DFT results

## BaCuBi (P-6m2), neutral Bi-on-Cu antisite, 24-atom cell
mBEEF results
density of electronic states g(E) within roughly 0.4 eV on either side of the Fermi level: 0.227 states/eV per atom

## AlBaCu2, (11-20)-oriented slab, film thickness ~13 Å, plane indexed on the ordered lattice, Ca replacing the outermost Ba atoms
HSE06 results
WF: 3.81 eV

## AgIn2 (Fm-3m, cubic), neutral O in an interstitial position, 24 atoms/cell
SOGGA results
density of electronic states g(E) within roughly 0.4 eV on either side of the Fermi level: 0.351 states/eV per atom

## Cd3Mg3SSe5 (Cm, monoclinic)
r²SCAN results
ρ_calc: 4.306 g/cm³
mean nearest-neighbour distance: 2.543 angstrom
lattice parameter a: 7.340 angstrom
b-axis length: 12.74 angstrom
lattice parameter c: 6.904 angstrom
β (conventional cell): 90.08 degrees

## HfTiInN (P-3m1), neutral Hf-on-Ti antisite, 32-atom cell, from the pure elements
PBEsol results
energy of formation: 0.24 eV

## MoPt2Se8V (P2, monoclinic), neutral Pt vacancy (site 1 of 2), 24 atoms/cell
rVV10 results
remark: doubtful: the average over energy may be far from the value at the Fermi level itself, and can even change the other way
density of electronic states g(E) within roughly 0.4 eV on either side of the Fermi level: 0.420 states/eV per atom

## BaO3Ti (C2221, orthorhombic), H replacing O (site 5 of 5), substitution level 1/18
MS1 results
remark: doubtful: it includes the strain energy of another functional's geometry
energy of substitution: 4.43 eV

## Ga2Rh2Sr (P4/nmm, tetragonal)
r2SCAN+SOC results
average volume per atom: 19.0 Å^3/atom

## Al2GaP2Sb (Cm, monoclinic), neutral Ga self-interstitial, 54-atom supercell, referenced to the pure elements
PET-MAD-S 1.6 (machine-learned potential) results
energy of formation: 2.25 eV

## FePtTe4 (P2/m)
r²SCAN results
density of electronic states g(E) within roughly 0.4 eV on either side of the Fermi level: 0.408 states/eV per atom
spin polarization around the Fermi energy: -26.68 %
maximum atom-resolved spin moment: 1.344 μ_B

## Al3In2N8Sc3 (R3m, rhombohedral)
PBEsol results
modulus of rigidity (Hill average): 135.9 GPa
Young's modulus E in the Hill approximation: 337.4 GPa
stiffness matrix element C11: 413.6 GPa
stiffness matrix element C12: 136.9 GPa

## In7Pt3 (Im-3m, cubic), Sn replacing Pt, substitution level 1/12
MACE-MPA-0 (machine-learned potential) results
energy of substitution: 2.05 eV

## Pd6Sb2Si (P-62m, hexagonal), (10-10) face, film thickness 6.0 Å
LDA results
calculated band gap E_g: 0.00 eV

## AlNbRu3Ti (Amm2, orthorhombic), (010) face, film thickness 4.3 Å
PBEsol results
calculated band gap E_g: 0.00 eV

## C15 Co2Ti, Zn replacing Ti, substitution level 1/8
MS1 results
density of electronic states g(E) within roughly 0.4 eV on either side of the Fermi level: 1.286 states/eV per atom

## MgNiP (P4/nmm, tetragonal)
PBEsol+DMFT results
maximum long-time d-shell magnetic moment in the paramagnetic phase: 0.088 μ_B
largest instantaneous d-shell moment m_inst: 0.948 μ_B
quasiparticle mass enhancement 1/Z: 1.253